{"formula": "cubic trimolybdenum silicide", "sg": "#223", "case": "one H atom captured by the Si monovacancy", "xc": "RPBE on rescaled r²SCAN geometries", "remark": "not checked against measurements", "log10 of the vacancies per host atom needed to trap half of the H (100 °C)": -19.6, "log10 of the vacancies per host atom needed to trap half of the H (400 °C)": -11.2, "log10 of the vacancies per host atom needed to trap half of the H (800 °C)": -7.3}
{"formula": "amorphous In-Zn-O with In:Zn = 1:3", "case": "O atom (neighbours Zn at 2.02 Å (which has 4 O), Zn at 2.03 Å (4 O), Zn at 2.08 Å (4 O), In at 2.17 Å (6 O)), non-defective cell, melt-quench realization 4", "xc": "r²SCAN ΔSCF", "remark": "not checked against measurements; a learned potential made the glass", "core-level O 1s binding-energy shift (relative to its element's mean in the defect-free film) [eV]": 0.26}
{"formula": "NEt3 adsorbed on bare W(110)", "case": "molecularly adsorbed at 0.88 per nm²", "xc": "vdW-DF2", "remark": "the same calculation in r2SCAN+rVV10 missed its lab check", "adsorption energy (negative if bound) [eV]": -0.64}
{"formula": "amorphous In-Ga-Zn-O (In:Ga:Zn = 4:2:3)", "case": "O atom (bonded to 3 In and 1 Ga; 2.97 Å from the defect) at interstitial H (charge -1; as H on metal; nearest metals In at 1.7 Å, In at 2.4 Å, In at 3.1 Å, Zn at 3.3 Å and Zn at 3.6 Å)", "xc": "HSE06 on r²SCAN geometries", "remark": "such values missed their lab check; a learned potential made the glass; usually not the lowest form at this charge; the sign means little, as η is near 1", "quadrupole coupling C_Q of ¹⁷O [MHz]": 2.20}
{"formula": "one zinc atom on an unsupported, defect-free monolayer of GaS", "case": "at the saddle point for penetration through the sheet", "xc": "r²SCAN+rVV10", "distance from the sheet's mid-plane [Å]": 0.05, "Bader charge of Zn [e]": 0.34, "Hirshfeld moment of Zn [μB]": 0.00, "net spin moment [μB]": 0, "shortest Zn-Ga distance [Å]": 2.32, "shortest Zn-S distance [Å]": 2.43}
{"formula": "paratellurite (tellurium dioxide)", "case": "H(i) center", "xc": "DFT-HSE06", "distance from the H atom to its nearest neighbour, O (charge +1) [Å]": 0.97, "distance from the H atom to its nearest neighbour, O (charge -1) [Å]": 1.00}
{"formula": "gas-phase reaction Ga(OEt)3 → Ga(OH)(OEt)2 + C2H4", "xc": "PBE0-D3(BJ)", "magnitude of the transition state's imaginary frequency [cm-1]": 1834, "C-H distance in the transition state (breaking bond) [Å]": 1.425, "O-C distance in the transition state (breaking bond) [Å]": 1.846, "O-H distance in the transition state (forming bond) [Å]": 1.228}
{"formula": "gaseous NiPr", "case": "name: isopropylnitrene", "xc": "ωB97M-V//ωB97X-D3(BJ)", "change in the cation's energy on relaxing from the neutral's geometry (the cation is rearranged) [eV]": -3.82, "change in the anion's energy on relaxing from the neutral's geometry [eV]": -0.11}
{"formula": "zinc-blende SiGe", "sg": "F-43m", "case": "vacancy of Si next to interstitial H, an ordered alloy, in its lowest form at each charge", "xc": "DFT-HSE06", "remark": "not checked against measurements", "lowest principal value of the elastic dipole (positive if it expands the crystal) (charge 0) [eV]": -13.9, "middle principal value of the elastic dipole (positive if it expands the crystal) (charge 0) [eV]": -1.0, "highest principal value of the elastic dipole (positive if it expands the crystal) (charge 0) [eV]": 4.3}
{"formula": "diffusion of the Co vacancy along the coincidence interface of B20 CoSi(001) with Ta-terminated WC-type TaN(0001)", "case": "lattices matched 8:21 by surface cells, in-plane rotation 0°, TaN lattice strained to fit by -0.5% and -1.5%", "xc": "RPBE", "remark": "the same calculation in r2SCAN missed its lab check; an idealized interface; not relaxed in its magnetic state; the interface was relaxed in a higher electronic state", "migration barrier (along [100]) [eV]": 2.61, "migration barrier (along [010]) [eV]": 2.67}
{"formula": "gaseous AlH3(NH3)", "case": "name: amminetrihydridoaluminium", "xc": "ωB97M-V without VV10//ωB97X-D3(BJ)", "remark": "not checked against measurements", "mean static electronic polarizability [Å³]": 6.78}
{"formula": "bare Mo(110)", "case": "recoil ejection of Mo from the surface, kick along the outward normal to the Mo atom, which has 10 Mo-Mo bonds to the surface and is outermost, 0.84 nm² cell at 0 K, one trajectory after a recoil of 8.041 eV", "xc": "r²SCAN molecular dynamics", "greatest force pulling the Mo back [eV/Å]": 2.94, "rise of the Mo at the greatest force [Å]": 0.74, "angle of its flight from the normal (as the Mo comes clear) [degrees]": 0, "kinetic energy of its lateral motion (as the Mo comes clear) [eV]": 0.00, "kinetic energy of the slab (as the Mo comes clear) [eV]": 0.21, "largest displacement in the slab (as the Mo comes clear) [Å]": 0.15}
{"formula": "ZrO2", "sg": "P42/nmc", "case": "Cr on Zr's site", "xc": "r²SCAN with HSE06 band edges", "remark": "such peaks were too low in GaN; this method missed its lab check on levels", "emission peak if radiative (electron capture at charge 0) [eV]": 1.23}
{"formula": "parallel bilayer of CdBr2 on InSe in AbbA AbC stacking", "case": "stacking order: bottom → top, anions: uppercase, in-plane lattices: strained to match", "xc": "HSE06-D3(BJ) on r²SCAN+rVV10 geometries", "remark": "not checked against measurements; sensitive to the layer spacing, which this method didn't relax", "energy relative to AbbA BcA stacking [meV per unit cell]": 100.46}
{"formula": "bare Cu(111)", "case": "reaction Si(nPr)(OMe)3 → Si(nPr)(OMe)2* + OMe* (Si(nPr)(OMe)3 = trimethoxy(propyl)silane), 1.48 nm² cell, gas at 10 Pa", "xc": "transition-state theory on rev-vdW-DF2//r²SCAN+rVV10", "remark": "this method missed its lab check on sticking probabilities", "log10 of the rate constant of the reaction from the adsorbed state in s⁻¹ (250 °C)": 1.0}
{"formula": "sinoite (disilicon dinitride oxide)", "case": "Cr(i) center", "xc": "DFT-r2SCAN", "remark": "this charge state isn't settled", "Bader charge of the Cr atom (defect charge -1) [e]": 0.82, "Bader charge of the Cr atom (defect charge -3) [e]": 0.24}
{"formula": "surface-fluorinated wurtzite ZnO(0001) bearing 5.6 × 10¹⁴ bridging F/cm², after adsorption of 7.4 × 10¹⁴ HF molecules/cm²", "case": "removal of one surface atom as H2O(g), 1.08 nm² surface cell", "xc": "rev-vdW-DF2//r²SCAN+rVV10", "remark": "not checked against measurements; a rebuilt layer, which a real surface needn't reach; an upper bound; the polar slab has an unscreened field", "removal energy (at the easiest site found, with any ligands taken from the surface) [eV]": 0.94}
{"formula": "NH2NH adsorbed on Ru(0001) precovered with 6.9 Cl per nm²", "case": "1.02 nm² cell", "xc": "r²SCAN+rVV10//rev-vdW-DF2", "remark": "the same calculation in rev-vdW-DF2 missed its lab check on clean surfaces", "formation energy (against NH3(g) and H2(g)) [eV]": 0.85, "change in adsorption energy from the clean surface (positive if weaker) [eV]": 0.80}
{"formula": "gas-phase reaction CH2CCHCCH → CHCCHCCH + H", "xc": "RPBE//PBE0-D3(BJ)", "remark": "not checked against measurements", "reaction enthalpy at 298 K [kJ/mol]": 335.4}
{"formula": "silicon-I", "case": "N(i)-O(i), charge -1, Cs symmetry, local vibrational mode: the 3rd highest of 5, mainly a stretch of Si-N", "xc": "DFT-r2SCAN", "share of the mode's kinetic energy (on the defect's N)": 0.76, "share of the mode's kinetic energy (on a Si 1.75 Å from the defect's N)": 0.18, "share of the mode's kinetic energy (on a Si 1.74 Å from the defect's N)": 0.04, "angle of the motion from a ⟨100⟩ direction (for the defect's N) [degrees]": 8}
{"formula": "pristine (100) surface of TiN", "case": "ZrCl4 adsorbed, surface cell area 1.16 nm², p = 10 Pa", "xc": "transition-state theory on rev-vdW-DF2//r²SCAN+rVV10", "remark": "not checked against measurements", "log10 of the equilibrium fractional coverage by the intact molecule, ignoring reactions (250 °C)": 0.0}
{"formula": "beta-gallium(III) oxide", "sg": "#12", "case": "F(O)-V(O), ground-state configuration along the migration path", "xc": "DFT-HSE06", "remark": "the pair may not be bound; a rival form or path lies close; not checked against measurements", "relaxation volume (charge +3, Fermi level at the valence band top) [Å³]": 7.8, "relaxation volume (charge +3, Fermi level at the conduction band bottom) [Å³]": 30.0}
{"formula": "reaction RuCl2(CO)3(g) + 4 [AlH(CH3)2]2(g) → RuAl6(s) + 2 AlCl(g) + 3 CO(g) + 4 H2(g) + 16 CH3(g)", "xc": "optB88-vdW//rev-vdW-DF2", "remark": "this method missed its lab check, putting depositions too far uphill", "electronic reaction energy [eV]": 32.33, "reaction free energy with each gas at 1 bar (200 °C) [eV]": 17.50, "reaction free energy with each gas at 1 bar (300 °C) [eV]": 14.81, "reaction free energy with each gas at 1 bar (400 °C) [eV]": 12.14}
{"formula": "OH-terminated amorphous TiO2 (4.1 OH nm⁻²)", "case": "reaction [C5H5N]H* + Ru(EtCp)2 → [C5H5N]Ru(EtCp)* + EtCpH (Ru(EtCp)2 = bis(ethylcyclopentadienyl)ruthenium) at a full inhibitor layer of pyridine (bound by pyridine + H* → C5H6N*; 1.4 per nm²), less one molecule per cell,, surface cell area 1.46 nm², p = 10 Pa", "xc": "transition-state theory on HSE06-D3(BJ)//r²SCAN+rVV10", "remark": "not checked against measurements; one patch of a glass that a learned potential made; with estimated vibrations", "log10 of the rate constant of the reaction from the adsorbed state in s⁻¹ (250 °C)": -8.4}
{"formula": "subsurface H_i beneath Al/Ni-terminated NiAl(110)", "case": "areal hydrogen concentration 1.4 nm⁻², lowest-energy configuration with the atom in the first 2.15 Å below the surface", "xc": "r²SCAN+rVV10 on rescaled rev-vdW-DF2 geometries", "remark": "the same calculation in rev-vdW-DF2 missed its lab check on pure metals", "absorption energy (H taken from gaseous ½ H2, negative if exothermic) [eV]": 0.57, "energy relative to H on the surface [eV]": 1.04}
{"formula": "gaseous In(NH2)2⁻", "case": "anion of: diamidoindium", "xc": "ωB97M-V//ωB97X-D3(BJ)", "ground-state spin multiplicity": 1}
{"formula": "(Sc, H) co-doped anatase TiO2 (1 Sc_Ti + 1 H_i in 16 f.u.)", "case": "lowest-energy config. found, stress σ = 0", "xc": "DFT-PBEsol", "remark": "the same calculation in r2SCAN+rVV10 missed its lab check; the rutile cell can't hold a distortion that may lower it; these methods wrongly put other TiO2 phases below rutile", "energy relative to the rutile phase [meV per formula unit]": -50.7}
{"formula": "the gas-phase reaction La(NiPr2)3 → LaH(NiPr2)2 + iPrN=CMe2", "xc": "transition-state theory on PBE0-D3(BJ)", "remark": "not checked against measurements; the saddle lies below the separated products", "log10 of the high-pressure rate constant in s⁻¹ (200 °C)": 0.5, "log10 of the high-pressure rate constant in s⁻¹ (300 °C)": 4.2, "log10 of the high-pressure rate constant in s⁻¹ (400 °C)": 5.6}
{"formula": "H-covered 3C-SiC(001)-2×1", "case": "band of the Si-H stretch of SiH bonded to two C and Si (one mode per cell) at the reacting site after the step CH3(g) + H* → CH4(g) (at a surface Si atom), 1.5 nm² cell", "xc": "rev-vdW-DF2", "remark": "the product may have lower forms", "mean length of the stretching bonds [Å]": 1.502}
{"formula": "hexagonal gallium(III) nitride", "case": "Hg(Ga) center, spin magnetic moments of 1 and 0 μB in charge states 0 and -1, respectively", "xc": "DFT-HSE06", "remark": "such energies were too low in their lab check", "vertical emission energy if radiative (electron capture at charge 0) [eV]": 2.08, "vertical photoionization energy (electron release from charge -1) [eV]": 2.88, "vertical emission energy if radiative (hole capture at charge -1) [eV]": 0.34, "vertical photoionization energy (hole release from charge 0) [eV]": 1.13}
{"formula": "amorphous Si3N4 with 4.3 NH2 and 4.3 NH per nm², carrying the product of Mo(C6H6)2 → Mo(C6H6)* + C6H6", "case": "reaction Mo(C6H6)* + H2 → MoH(C6H6)* + H* (with that H on an atom that held the fragment, with further changes of bonds), 1.16 nm² cell, gas at 10 Pa", "xc": "transition-state theory on HSE06-D3(BJ)//r²SCAN+rVV10", "remark": "not checked against measurements; a lower path may exist; includes a rearrangement of the surface; its edge-sharing tetrahedra may be unusually reactive; one patch of a glass that a learned potential made; the adsorbed molecule has a nearly broken bond; the precursor's own reaction is doubtful; the slab has a lower form", "Arrhenius activation energy of the reaction from the adsorbed state (250 °C) [eV]": 1.53, "log10 of the rate constant of the reaction from the adsorbed state in s⁻¹ (250 °C)": -1.8, "log10 of the forward rate per site in s⁻¹, ignoring the reverse reaction (250 °C)": -10.8}
{"formula": "Cu3Au-type NaPb3", "case": "r2SCAN-optimized geometry", "xc": "HSE06 + Boltzmann transport with a constant mean free path", "remark": "the same calculation in r2SCAN missed its lab check", "apparent carrier density from the size of the mean Hall coefficient at 295 K [×10²² cm⁻³]": 6.67, "Hall mobility at 295 K per nm of mean free path [cm²/(V s)]": 0.930}